[ωB97X-D3(BJ)] the transition state of the gas-phase protolysis GeH(OH)3 + H2O → Ge(OH)4 + H2, singlet path: distance between the Ge and H atoms of the bond being broken = 1.86 Å, Mayer bond order of the scissile germanium–hydrogen bond = 0.43, distance between the H and O atoms of the bond being broken = 1.29 Å, Mayer bond order of the scissile hydrogen–oxygen bond = 0.34, interatomic distance R(Ge-O) of the incipient bond = 1.97 Å, forming-bond Ge-O Mayer BO = 0.67
[B3LYP-D4/C-PCM] the third transition state in the aqueous cleavage of the Ge-H bond of GeH2(GeH3)-H (a cluster model of germanium) by NH2O⁻, 3 further explicit waters, etchant at 1 mol/L, associative path; at this point: H transfer: length of the Ge–H bond to the leaving group = 5.237 Å, magnitude of the unstable-mode frequency = 1299 1/cm